Computed values

* TlBaBr3 (R-3): HSE06 calculated energy band gap 4.30 eV